First-principles data

Q: What does HSE06 on r2SCAN geometries give for an In atom (bonded to 5 O; 3.93 Å from the defect) at an O vacancy holding two H (charge 0; as two H on metals; the missing O was bonded to 2 In, 1 Ga and 1 Zn; nearest metals Zn at 2.0 Å, Ga at 2.4 Å, In at 2.5 Å, In at 2.5 Å and Ga at 3.3 Å) in a-InGaZnO4 at a low density of 4.75 g/cm³ (remark: such values missed their lab check, which had only other elements; a learned potential made the glass; the sign means little, as η is near 1)?
A: The C_Q (e²qQ/h) of ¹¹⁵In is 269 MHz.